compound	method	remark	TS Ta···C distance (bond cleavage) [angstrom]	magnitude of the imaginary frequency at the transition state in the rigid-slab approximation [cm^-1]	net charge on the adsorbate at the saddle point (Bader partitioning) [e]	zero-point energy correction to the forward activation energy [eV]
ring ligand loss from adsorbed Ta(cyclo[CCHCHCHCH])(CO)₄ to give Ta(CO)₄* and cyclo[CCHCHCHCH]* on the Si termination of TaSi₂(101̄2)	rev-vdW-DF2	the barrier may be far too high, as the path may not begin at the reactant's lowest pose	3.24	57	-1.87	-0.08
reaction Ta(Cp)* → Ta* + (Cp)* on Al-terminated Al3Ta(110)	rev-vdW-DF2	-	3.35	30	-1.07	-0.07
fragmentation Ta(CH₃)₂(NH₂)Cl₂(a) → Ta(CH₃)(NH₂)Cl₂(a) + CH₃(a) on (101̄1)-oriented ε-TaN with nitrogen termination	rev-vdW-DF2	-	3.01	74	-0.69	-0.05